We ran PBEsol+DMFT on a substitutional iron impurity at the tellurium site (6-fold site) in Te$_4$O$_9$ (R$\bar{3}$) (1 out of 8) and found that its largest local d moment surviving at long times in the paramagnet is 2.968 Bohr magnetons and its largest equal-time local magnetic moment of any d shell is 3.225 Bohr magnetons.

We ran HSE03 on the (001) facet of Ca$_2$ScO$_3$ (Immm) (14.8 Å thick film) and found that its vacuum work function is 3.4 eV.